Computed values

r²SCAN run on tetragonal Hf4 Ni5 Zr1 [P4/mmm] finished: calculated E_g = 0.00 eV
HSE06 run on tetragonal Al8 Cu1 [I4/mmm] finished: cell volume per atom = 15.7 Å³ per atom
r²SCAN run on tetragonal Ag4 Ca5 Pd1 [P4/mmm] finished: unit-cell parameter a = 3.640 angstrom, unit-cell parameter c = 18.34 angstrom, crystal density = 5.044 g/cm3, avg. NN distance r_NN = 3.148 angstrom
MS0 run on hexagonal Ge6 Hf1 Pd6 [P6/mmm] (remark: doubtful: it includes the strain energy of another functional's geometry) finished: ΔE_f = -0.44 eV per atom